MACE-MPA-0 (machine-learned potential) gives Sr2TiMnO6 (#123) (P4/mmm ordering, 67% unlike pairs) a total-energy difference E − E(ordered Fm-3m) of 15.20 meV per atom.
PBEsol gives AuMnSb (#216) (remark: not the ground state) a net magnetic moment μ of 1.55 μ_B/atom.
rVV10 predicts that Sn2SSe (#31) (at 4 GPa) (remark: without LO-TO splitting) has a top zone-centre optical mode of 247 cm-1.
HSE06@PBE predicts that W2Mo2S3Se5 (#156) (-3% (0001) biaxial strain, out-of-plane dimension fixed) has a computed bandgap of 1.03 eV.
RPBE gives InGaAlSb3 (#156) (remark: doubtful: so small a gap may close between the k-points) a computed bandgap of 0.08 eV.
SevenNet-l3i5 (machine-learned potential) gives NiAs-type nickel monotelluride (-1.5% (0001) biaxial strain, out-of-plane dimension fixed) (remark: without LO-TO splitting) a top zone-centre optical mode of 234 cm-1.
CHGNet 0.3.0 (machine-learned potential) predicts that GaAl5P3As3 (#156) (at 4 GPa) has a V/N of 21.0 Å³/atom.
PBE predicts that Sr2ZnMoO6 (Fm-3m) (at 4.5 GPa) has an electron effective mass of 1.58 m_e.
EAM (force field) predicts that body-centered cubic nickel has an energy relative to fcc of 73.29 meV per atom.
PBEsol gives Hf3W3Zr2C4 (P3m1) (+3.6% biaxial strain in the (0001) plane, other dimensions held) a density of electronic states g(E) within roughly 0.4 eV on either side of the Fermi level of 0.715 states/eV per atom, an E_strain of 46.22 meV per atom and an avg. in-plane stress (+ = tension) of 13.34 GPa.
PBE gives LiAgClBr (#123) ((100)-plane biaxial strain: -1.2%) a V/N of 21.7 Å³/atom.
MACE-MPA-0 (machine-learned potential) predicts that Cd4SnSiO8 (P2/m) has a lowest zone-center optical phonon frequency (negative if imaginary) of -191.6 cm-1.